Crystal & Theory & Theoretical band-gap energy [eV] \\
\hline
barite-type CaSO4 & HSE06 & 8.14 \\